{"formula": "MgZn2S2Te", "sg": "Imm2", "case": "(010) surface, 10.2 Å film", "xc": "DFT-r2SCAN", "electron affinity [eV]": 3.58}
{"formula": "InGaNAs", "sg": "Cm", "case": "P substituting for N (next to 1 Ga and 3 In), 1 in 8", "xc": "DFT (LDA)", "remark": "doubtful: it includes the strain energy of another functional's geometry", "ΔE_sub [eV]": 0.10}
{"formula": "HfZrSn2Se8", "case": "free-standing 2D crystal", "xc": "MACE-MPA-0 (machine-learned potential)", "formation energy [eV per atom]": -0.81}
{"formula": "LiBa4Bi3O12", "sg": "#229", "xc": "DFT-PBEsol", "average volume per atom [Å^3/atom]": 15.2}
{"formula": "Ge2SeTe", "sg": "Pmc21", "xc": "HSE12", "theoretical min. direct gap [eV]": 1.361}
{"formula": "PtNi2Sn4", "sg": "#166", "case": "neutral Sn vacancy (V_Sn) (10-fold site), supercell size: 28 atoms", "xc": "DFT-r2SCAN", "D(E) averaged from about 0.4 eV below to about 0.4 eV above EF [states/eV per atom]": 0.378}
{"formula": "KScSe2(11-20)", "sg": "#160", "case": "film 17.7 angstroms in thickness", "xc": "DFT-HSE06", "electron affinity [eV]": 2.39}
{"formula": "Co6Al5Ge(010)", "sg": "#65", "case": "film 6.0 angstroms in thickness", "xc": "DFT-PBEsol", "avg. NN distance rNN [Å]": 2.396, "height difference between the highest and lowest nuclei in the film [Å]": 4.393, "min. internuclear distance [Å]": 2.338}